With rev-vdW-DF2, we obtain for TaI₅* + AlH₃* → AlH₃I* + TaI₄* on Al₃Ta(110) (Al termination) (remark: this method missed its lab check; further bonds break past the saddle) a transition-state energy relative to the separately adsorbed reactants of 0.49 eV.
With r²SCAN on HSE06 geometries, we obtain for Cu on Hf's site in HfZrO4 (Pc) (polar orthorhombic phase, Hf and Zr in alternate (001) planes, charge -2, spin 1/2, about C1 symmetry, nucleus: O with 2 Zr at 1.95 to 2.05 Å and 1 Cu at 2.21 Å, 2.21 Å from the atom with the most spin) (remark: in a test radical the isotropic part was over 25% off the all-electron value) a ¹⁷O A_iso of 2.88 MHz and an axial component of the ¹⁷O hyperfine tensor, (A∥ − A_iso)/2 of -0.58 MHz.
With r2SCAN, we obtain for interstitial H in amorphous Ga-Zn oxide (Ga:Zn = 1:5) (charge +1, as a hydroxyl whose O is bonded to Zn at 1.98 Å, Zn at 1.98 Å, Zn at 2.04 Å, with the next O 2.11 Å from H) (remark: a learned potential made the glass; this method's wavenumbers just missed their lab check) a harmonic wavenumber of the O–H stretching mode of 3708 1/cm, an O–H bond distance of 0.967 Å and a Bader charge of H of 0.60 e.
With CCSD(T)//PBE0-D3(BJ), we obtain for the gas-phase reaction PCl2Br → PCl2 + Br a ΔH_diss(298 K) of the bond of 250.2 kJ mol⁻¹.
Calculations on the H–vacancy complex (Hᵢ–V_Hf) in HfSiO₄ (hafnium(IV) silicate) (I4₁/amd) (charge 0, spin 1/2, about C1 symmetry, nucleus: Hf with 8 O at 2.11 to 2.27 Å, 4.17 Å from the atom with the most spin) with PBEsol on HSE06 geometries (remark: this charge is never the stable one) yield a N↑ − N↓ in the atom's Voronoi cell of 0.000 electrons.
With LDA, we obtain for vacancy-compensated Ca-doped Pca2₁ ZrO₂, Ca on 3.12% of cation sites and vacancies on 1.56% of O sites ((001) film at +1% biaxial strain, one quasi-random Zr31CaO63 cell, uniform polarization reversal with the polar and spacer layers swapping roles) (remark: the same calculation in r2SCAN+rVV10 missed its lab check; real films switch at far lower fields) an intrinsic E_c from the steepest slope of the path (forward) of 7.7 MV/cm and an E_c (intrinsic, max. path slope, backward) of 7.0 MV/cm.
With ωB97M(2)//PBE0-D3(BJ), we obtain for the gas-phase reaction Al(CH3CH(CH3)O)(CH3)2 → Al(CH3CH(CH3)O)(CH3) + CH3 (remark: not checked against measurements) a molar reaction enthalpy at 298 K of 350.8 kJ mol⁻¹.
With binary-encounter-Bethe (BEB) theory on Hartree-Fock orbitals with an ωB97M-V threshold, we obtain for gaseous CrOBr (name: bromooxochromium) (remark: not checked against measurements; its ionization threshold is unsure; Hartree-Fock's electronic state may differ from DFT's) a rate coefficient for ionization by electron impact (Maxwell–Boltzmann distribution, k_BT_e = 2 eV) of 2.6e-16 m³/s, a rate coefficient for ionization by electron impact (Maxwell–Boltzmann distribution, k_BT_e = 3 eV) of 2.1e-15 m³/s, a rate coefficient for ionization by electron impact (Maxwell–Boltzmann distribution, k_BT_e = 5 eV) of 1.3e-14 m³/s and a rate coefficient for ionization by electron impact (Maxwell–Boltzmann distribution, k_BT_e = 10 eV) of 6.2e-14 m³/s.
With HSE06, we obtain for a Ru interstitial in rutile titanium(IV) oxide (P4₂/mnm) (with the pure elements as reservoirs) (remark: a lower state may be missing; a hybrid suits this metal reservoir poorly; not checked against measurements) a formation energy with the Fermi level at midgap of -0.48 eV, a stable charge state q at midgap E_F of 4 e, an energy of formation for net charge +5 with the electron chemical potential at the VBM of -8.62 eV, an energy of formation for net charge +4 with the electron chemical potential at the VBM of -7.30 eV, an energy of formation for net charge +3 with the electron chemical potential at the VBM of -5.44 eV and an energy of formation for net charge +2 with the electron chemical potential at the VBM of -3.43 eV.
With DD-PBE0, we obtain for substitutional N at the O site in a-InGaZnO with In:Ga:Zn = 2:1:1 (at an O site originally bonded to Zn at 1.98 Å, In at 2.07 Å, In at 2.15 Å, In at 2.28 Å) (remark: a learned potential made the glass; not checked against measurements, and a related check on crystals missed; one site in one model) an E_c − ε(+/−) of 0.96 eV and an ε(+/−) − E_v of 2.14 eV.
With harmonic transition-state theory on rev-vdW-DF2, we obtain for the reaction C2H2* → 2 CH* on Rh(111) precovered with 3.0 CHC per nm² (1.01 nm² cell) (remark: this method missed its lab check on clean surfaces' barriers; any barrier to entering the layer is left out) a decadic logarithm of the reactive sticking coefficient at 300 °C in the absence of blocking by the layer of 0.0.
Calculations on P21/c Hf₀.₅Zr₀.₅O₂ with 6.25% of the cations replaced by Al, charge-balanced by O vacancies at 1.56% site concentration (clamped to the polar phase's (001) plane at -3% biaxial strain, in its own lowest orientation, one quasi-random Hf15Zr15Al2O63 cell) with r²SCAN+rVV10 yield a V/N_cation of 33.06 Å3 and an average biaxial film stress σ_f (compressive negative) of -12.7 GPa.
With ωB97M-V//r²SCAN+rVV10, we obtain for the reaction In* + 3 HCl(g) + CO(g) → In vacancy holding 3 H + InCl3(CO)(g) at a top In atom (originally bonded to 5 O) on bare bixbyite In2O3(111) (1.78 nm² cell) (remark: not checked against measurements; the last uptake includes an O atom's return to its site) an overall energy of reaction per atom etched of -1.67 eV.
With RPBE//rev-vdW-DF2, we obtain for the reaction CH3CH2OH* → CH3CH2O* + H* on Mo(110) (remark: not checked against measurements) a surface reaction energy ΔE, each adsorbate in its own cell of -1.41 eV.
Calculations on the oxidation of the Si-Si bond in the silicon cluster model Si(SiH₃)(OH)₂-SiH₃ by H₂O₂ in aqueous solution (3 further explicit waters, etchant at 1 mol/L, multistep oxidation) with DLPNO-CCSD(T)/CBS//B3LYP-D4 plus ωB97M-V/SMD solvation (remark: this method missed its lab check) yield a free energy of the pre-reaction complex with respect to the isolated reactants at 25 °C of 24.6 kJ mol⁻¹, a Gibbs energy change from the separated reactants to the first intermediate (adduct) at 25 °C of 84.6 kJ mol⁻¹, a ΔG of TS2 vs. separated reactants (H transfer, 25 °C) of 93.3 kJ mol⁻¹, a G_rel of intermediate 2 (adduct, 25 °C, reference: reactants at infinite separation) of 53.9 kJ mol⁻¹, a Gibbs energy of the third transition state relative to the separated reactants (Si-O forms, Si-Si breaks, O-O breaks and 3 H transfers, 25 °C) of 85.1 kJ/mol and a free energy of the product complex with respect to the isolated reactants at 25 °C of -538.5 kJ mol⁻¹.
With a collision-limit estimate on ωB97M-V//PBE0-D3(BJ), we obtain for the gas-phase reaction GeH2Br2 → GeHBr2 + H (remark: not checked against measurements) an upper-limit estimate of log10(k_∞ / s⁻¹) at T = 200 °C of -18.9, an upper-limit estimate of log10(k_∞ / s⁻¹) at T = 300 °C of -12.6 and an upper-limit estimate of log10(k_∞ / s⁻¹) at T = 400 °C of -8.2.
With B3LYP-D4/C-PCM, we obtain for the first transition state in the aqueous cleavage of the Si-O bond of Si(C3H7)(OH)2-OSiH3 (a cluster model of a low-k film or a silane's monolayer) by water (helped by H3PO4) (3 further explicit waters, etchant at 1 mol/L, associative path; at this point: Si-O forms) a silicon–oxygen separation along the bond to the leaving group of 1.733 Å, a magnitude of the imaginary frequency ν‡ of 65 1/cm, a length of the forming Si–O bond of 2.202 Å and an angle θ between the incipient bond and the bond to the leaving group (LG) of 170 degrees.
Calculations on the gas-phase dissociation n-C3F7 → C2F5 + CF2 (parent molecule: heptafluoropropyl radical) with r²SCAN-D4//ωB97X-D3(BJ) (remark: not checked against measurements) yield a bond dissociation energy (BDE) at 0 K of 2.42 eV.
Calculations on the etch reaction InF3(s) + HNMe2(g) → InF2(NMe2)(g) + HF(g) of crystalline InF₃ (R-3c) with r²SCAN+rVV10 yield an overall energy of reaction per atom etched of 4.05 eV.
With PBE0-D3(BJ)//ωB97X-D3(BJ), we obtain for the gas-phase dissociative ionization e⁻ + HfCl(OMe) → Hf(OMe)⁺ + Cl + 2 e⁻ (remark: not checked against measurements; the spin-orbit correction may lower a closed shell slightly too much) a thermochemical threshold at 0 K of 11.25 eV.
With scalar-relativistic r²SCAN, we obtain for an isolated pair of neutral Sc and Sn atoms (lowest electronic state found, the interaction energy over the bare nuclei's repulsion) (remark: not checked against measurements) a screening function at an interatomic distance of 2 Å of 0.000180, a screening function at an interatomic distance of 2.2 Å of -7.09e-05 and a screening function at an interatomic distance of 2.4 Å of -0.000232.
With r²SCAN+rVV10//rev-vdW-DF2, we obtain for an adlayer of CH3 on Ru(0001) (1.02 nm² cell) (remark: at best metastable in rev-vdW-DF2; a forced packing, past saturation) an average binding energy per adsorbate at 12.8 per nm², with negative meaning bound of -1.26 eV.
Calculations on the gas-phase dissociative electron attachment e⁻ + SiHMe → SiMe⁻ + H with PBE0-D3(BJ)//ωB97X-D3(BJ) (remark: not checked against measurements) yield a thermochemical threshold at 0 K of 2.16 eV.
With r²SCAN+rVV10//rev-vdW-DF2, we obtain for the reaction Co(CH3N(CH3)CH2CHN(CH3)CH3)Cl* → Co(CH3N(CH3)CH2CHN(CH3)CH3)* + Cl* on Co(0001) (remark: this method puts whole depositions too far uphill) a surface reaction energy ΔE, each adsorbate in its own cell of -0.12 eV.